DFT results

1. twofold-coordinated N with a dangling bond (bonded to two Si) near Si3N4/GaN interfaces on polar GaN faces, 4.8 Å into the amorphous Si3N4 from interface 2, the N face, (000-1), of GaN against Si3N4, total charge 0, reaction: N• + H2 → N-H + H: DFT-r2SCAN (remark: one path at one site in one model; not checked against measurements) activation barrier in the forward direction 0.06 eV, activation energy of the reverse reaction 0.46 eV, energy difference between final and initial states, E_f − Ei -0.40 eV
2. gaseous LaCl3(SMe2), name: trichloro(dimethyl sulfide)lanthanum: ωB97M-V//ωB97X-D3(BJ) S 3p contribution to the orbital from which the electron is removed in vertical ionisation 76 %, H 1s contribution to the orbital from which the electron is removed in vertical ionisation 11 %, root-mean-square radius of the orbital emptied on vertical ionisation 1.7 angstrom
3. O-atom transfer RhCl(PF3)(g) + N2O(g) → RhOCl(PF3)(g) + N2(g): CCSD(T)//ωB97X-D3(BJ) (remark: the same calculation in ωB97M-V missed its lab check on transition metals' reaction enthalpies; a large T1 diagnostic) enthalpy of reaction at 298 K -184.5 kJ/mol
4. uncharged 180° domain wall in an SnS-type monolayer of GeS, started between two rows, two walls per 10 cells: DFT (LDA) (remark: not checked against measurements; the wall may be at a saddle, and functionals differ widely) wall line energy γDW (negative values indicate a preference for stripes) 57.01 meV/Å, wall width (from the steepest gradient between rows) 6.3 Å, ratio of the peak polar displacement between domain walls to that of the monodomain layer 0.98
5. N at the Σ17 (530)[001] symmetric tilt grain boundary in bcc Mo, one solute atom per 0.87 nm²: DFT-r2SCAN (remark: only its sign was checked against measurements) Rice-Wang strengthening energy per solute atom (positive = strengthening, negative = embrittling), solute left at its as-cleaved site -0.65 eV, segregation-induced change in ideal work of fracture per unit area, solute staying at its as-cleaved site -0.12 J m-2
6. a-SiO2 with a surface OH coverage of 4.1 per nm², tricarbonyl(2,3-dimethylbutadiene)ruthenium adsorbed on a full inhibitor layer of butylphosphonic acid (bound by BuPO3H2 + OH* → PC4H10O3* + H2O; 3.4 per nm²), less one molecule per cell,, cell footprint 1.45 nm²: r2SCAN+rVV10 (remark: not checked against measurements; one patch of a glass that a learned potential made; the slab has a lower form) molecular E_ads, negative for exothermic adsorption -0.82 eV
7. the aqueous cleavage of the Si-Si bond of SiH(NH2)2-SiH3 (a cluster model of silicon-rich nitride) by HF2⁻, 3 further explicit waters, etchant at 1 mol/L, associative path: DLPNO-CCSD(T)/CBS//B3LYP-D4 plus ωB97M-V/SMD solvation (remark: this method missed its lab check; probably overstates the barrier, as another protonated group would leave first) Gibbs free energy of activation ΔG‡ at 25 °C for the greatest climb from the reactants or any previously reached minimum 65.6 kJ/mol, per-bond log10 TST rate (rate in s⁻¹) for 1 M etchant at T = 25 °C 1.3
8. IGZO in P2/m, V(Zn)-H(i) associate, Ga and Zn ordered in rows, charge 0, spin 1/2, about C1 symmetry, nucleus: O with 1 Ga at 1.89 Å and 1 Zn at 2.00 Å, with the most spin: DFT-HSE06 (remark: this charge is never the stable one) integrated p spin density inside the atomic PAW sphere 0.696 electrons
9. isolated neutral Cl–La diatomic system, lowest state identified, atoms colliding head-on, vs. initial relative kinetic energy: scalar-relativistic PBE0 (remark: not checked against measurements) distance of closest approach at 1000 eV 0.589 angstrom, distance of closest approach at 3000 eV 0.4018 angstrom
10. H3PO4-promoted aqueous Si–F hydrolysis in Si(SiH3)3–F (a model cluster for Si after halogen etching), 1 M etchant, +3 explicit H2O, direct reaction, no adduct formed: LC-ωPBE-D3(BJ)/SMD//B3LYP-D4 (remark: this method missed its lab check; the change with temperature is unreliable) per-bond log10 TST rate (rate in s⁻¹) for 1 M etchant at T = 80 °C 1.3, per-bond log10 TST rate (rate in s⁻¹) for 1 M etchant at T = 160 °C 1.5
11. splitting of adsorbed TiCl into titanium and chlorine adatoms on the aluminum-terminated (110) face of gamma-phase TiAl: harmonic transition-state theory on RPBE//rev-vdW-DF2 (remark: may include the slab's own magnetism) log₁₀ of the forward rate constant kf (s⁻¹) at 200 °C 1.4, log₁₀ of the forward rate constant kf (s⁻¹) at 300 °C 3.3, log₁₀ of the forward rate constant kf (s⁻¹) at 400 °C 4.6, 300 °C reverse rate constant per site at unit coverages, log10(k/s⁻¹) 12.4
12. MgO in Fm-3m, C migration by the vacancy mechanism, path: the lowest for long-range travel, on O's site, paired with a vacancy of O, charge 0: DFT-r2SCAN (remark: a change of spin could lower the barrier; the supercell may bias an open shell's anisotropy; not checked against measurements) lowest principal value of the migration dipole tensor, P_saddle − ⟨P_ground⟩ with the ground state averaged over its orientations (positive when it dilates the lattice) 4.4 eV, middle principal value of the elastic dipole difference between the transition state and the orientational average of the ground state, positive for expansion 5.4 eV, highest principal value of the activation elastic dipole tensor (saddle point minus orientation-averaged ground state, positive for expansion) 17.8 eV